Calculated properties

## amorphous 4:2:3 indium-gallium-zinc oxide, 18 O atoms (those within 4 Å of the defect) at an O vacancy with one H 2.2 Å away (charge -1; as H on metal; the missing O was bonded to 2 In and 2 Ga; the metals nearest to the vacant site are In at 1.5 Å, Zn at 1.7 Å, In at 2.3 Å, Ga at 2.8 Å and Ga at 3.7 Å)
r2SCAN meta-GGA results
remark: not checked against measurements; a learned potential made the glass; metals trap two of the electrons, and in HSE06 such forms are almost never as stable as charge +1; without the cell's charged background, about 0.2 eV higher per unit of positive charge
mean initial-state ΔE_B(O 1s) relative to the same atoms with no defect: 0.06 eV

## amorphous Ga-Zn oxide (Ga:Zn = 1:2), 16 O atoms (those within 4 Å of the defect) at an O vacancy holding two H (charge 0; as two H on metals; the missing O was bonded to 2 Ga and 1 Zn; nearest metals Zn at 1.7 Å, Ga at 2.3 Å, Ga at 2.3 Å, Zn at 3.4 Å and Ga at 3.4 Å)
r2SCAN meta-GGA results
remark: not checked against measurements; a learned potential made the glass
mean initial-state ΔE_B(O 1s) relative to the same atoms with no defect: 0.07 eV

## amorphous 1:3:6 indium-gallium-zinc oxide, 15 O atoms (those within 4 Å of the defect) at an O vacancy holding one H (charge -1; as H on metal; the missing O was bonded to 1 In, 1 Ga and 2 Zn; nearest metals Zn at 1.5 Å, Ga at 1.7 Å, Zn at 2.0 Å, In at 2.6 Å and Ga at 3.5 Å)
r2SCAN meta-GGA results
remark: not checked against measurements; a learned potential made the glass; metals trap two of the electrons, and in HSE06 such forms are almost never as stable as charge +1; without the cell's charged background, about 0.2 eV higher per unit of positive charge
mean initial-state ΔE_B(O 1s) relative to the same atoms with no defect: -0.15 eV

## amorphous gallium-zinc oxide (2:1 Ga:Zn), 17 O atoms (those within 4 Å of the defect) at an O vacancy with one H 2.8 Å away (charge -1; as H on metal; the missing O was bonded to 2 Ga and 1 Zn; the metals nearest to the vacant site are Ga at 1.5 Å, Ga at 1.5 Å, Zn at 2.6 Å, Ga at 3.5 Å and Zn at 3.5 Å)
r2SCAN meta-GGA results
remark: not checked against measurements; a learned potential made the glass; metals trap two of the electrons; without the cell's charged background, about 0.2 eV higher per unit of positive charge
mean initial-state ΔE_B(O 1s) relative to the same atoms with no defect: -0.23 eV